DFT results

We ran TPSS on ordered In₀.₄Al₀.₆P [#160] (-2% biaxial strain in the (0001) plane) and found that its computed lowest direct band-gap energy E_dir is 1.684 eV.
When ZnBi₂ [#191] is calculated with PBEsol, the electronic DOS in a window of about ±0.2 eV centered on the Fermi energy is 0.494 states/eV per atom.
When SnTeS₄ [#2] is calculated with HSE06+D3, the a-axis length is 3.706 angstrom, the unit-cell parameter b is 6.484 angstrom, the unit-cell parameter c is 6.444 angstrom, the calculated density is 4.252 g/cm^3 and the mean nearest-neighbour (NN) spacing is 2.579 angstrom.
We ran HSE06 on Cd₅SnS₅Te [#156] (on the lattice of Pb5SnS5Te) and found that its computed lowest direct band-gap energy E_dir is 1.548 eV.
We ran PET-OMAD-S (machine-learned potential) on ordered Mg₀.₅Hg₀.₂₅Zn₀.₂₅Te [#8] and found that its cell volume per atom is 32 Å³/atom.
When C₁₀H₄Cl₂N₂S [#2] (at 3 GPa) is calculated with mTASK (remark: doubtful), the electron band mass is 1.95 m_0.
We ran r²SCAN on FrNa₂LiCu₂P₂ [#12] (at 4 GPa) and found that its median optical transition energy is 3.438 eV.
When C₃H₃IO₂ [#64] (at 2 GPa) is calculated with HSE06+D3(BJ), the electron band mass is 1.60 m_0.
When Na₂O [#136] is calculated with PBEsol, the elastic stiffness c33 is 93.87 GPa, the elastic stiffness c44 is 25.64 GPa and the VRH Poisson's ratio is 0.294.
We ran HSE03 on Zr2TiS2Se4 [P3m1] and found that its computed lowest direct band-gap energy E_dir is 0.689 eV.
When TiNbAl₆ [#67] (at 2 GPa) is calculated with LDA (VWN), the electronic DOS in a window of about ±0.4 eV centered on the Fermi energy is 0.313 states/eV per atom.
We ran LDA on In₂Cu [#164] and found that its electronic DOS in a window of about ±0.2 eV centered on the Fermi energy is 0.360 states/eV per atom.